Simulation summary

r²SCAN+U run on monoclinic WO2 finished: bulk modulus K = 243 GPa
r²SCAN run on yttrium tungsten nitride Y4WN4 (space group No. 129) finished: bulk modulus K = 181 GPa
r²SCAN+D4 run on MoBi6O9Cl6 (space group No. 12) finished: bulk modulus K = 49 GPa
r²SCAN run on cesium barium strontium germanide CsBaSr2Ge4 (space group No. 59) finished: bulk modulus K = 26 GPa
r²SCAN run on lanthanum iron antimonide LaFe4Sb12 (space group No. 204) finished: bulk modulus K = 73 GPa; vs experimental value: bulk modulus = 89 GPa (skutterudite, 298 K, 99% dense)
r²SCAN+U+rVV10 run on CaPbBi2Mn4Al2O16 (space group Pm) finished: bulk modulus K = 111 GPa
r²SCAN run on manganese arsenide MnAs (space group No. 194) finished: bulk modulus K = 78 GPa
r²SCAN run on Ca8In2O11 (space group Cmcm) finished: bulk modulus K = 122 GPa
r²SCAN run on Li-Cu compound LiCu3 (space group No. 139) finished: bulk modulus K = 108 GPa
r²SCAN run on Li2Ca2Mg2Sn2Te7 (space group R-3m) finished: bulk modulus K = 41 GPa
r²SCAN+rVV10 run on mercury molybdenum selenide HgMoSe2 (space group No. 187) finished: bulk modulus K = 43 GPa
r²SCAN run on CuIn15O24 (space group R-3) finished: bulk modulus K = 168 GPa